Simulation summary

amorphous Al2O3 with 7.2 OH per nm², C atom (bonded to 3 H and C; one of 6 alike) of intact adsorbed W(NtBu)2(NMe2)2, coverage 0.45 per nm² | r2SCAN+rVV10 (remark: one small patch, and a learned potential made the glass; the surface is metastable, as it has a lower form; at best metastable, as a reacted form is lower) | d(C–H) 1.09 Å | bond distance R(C–C) 1.53 Å | vertical position with respect to the top non-H surface atom prior to adsorption 4.3 Å